First-principles data

Crystal  Space group  Case  Functional  Remark  Result
Ga4CuIr  P4/mmm  -  r²SCAN  -  formation energy per atom -0.26 eV atom⁻¹
CdMn4Nb  F-43m  -  MS-B86bl  -  net magnetic moment μ 0.56 μ_B/atom
BiYO4  C2/c  -  DFT-LDA  -  electron band mass 0.31 mₑ
MgCd2S2Te  I-4m2  -  DD-PBE0  -  computed band gap 2.01 eV
Ag4LiH5  I4/m  -  r²SCAN  -  lowest zone-centre optic mode frequency (negative when imaginary) -115.5 cm⁻¹
Na3H2F  I4/mmm  -  AFQMC  -  crystal binding energy relative to isolated atoms 2.685 eV atom⁻¹
Nb3In  P4/mmm  -  GGA-PBEsol  -  ρ_ph(300 K) in the ab plane 22.33 μΩ cm; phonon resistivity ρ_ph parallel to c at T = 300 K 35.58 μΩ cm; electron-phonon coupling parameter 0.358; electronic mean free path ℓ at 300 K 6.167 nm
Ba2SrLa3Ca6  I4mm  +1.5% biaxial strain in the (110) plane  r²SCAN  -  DOS within ~0.4 eV of E_F 1.431 states/eV per atom; E_strain 1.338 meV atom⁻¹; mean biaxial stress (tension positive) 0.319 GPa
SnTiSc2O7  Cm  -  rigid-ion Morse (force field)  doubtful: it relaxed to a cell whose proportions differ from the given one's by over 8%  lowest zone-centre optic mode frequency (negative when imaginary) -78.01 cm⁻¹
ordered Ta0.5Nb0.5W  Pm  -  optB86b-vdW  -  DOS within ~0.2 eV of E_F 0.706 states/eV per atom; average band velocity magnitude at E_F 5.842 10⁵ m/s
C15 NbCo2  Fd-3m  -  r²SCAN  without LO-TO splitting  highest phonon wavenumber at q = 0 (without LO–TO splitting) 359 cm⁻¹
ordered CdS0.5Te0.5  I41/amd  -  HSE  -  V/N 24.2 Å^3/atom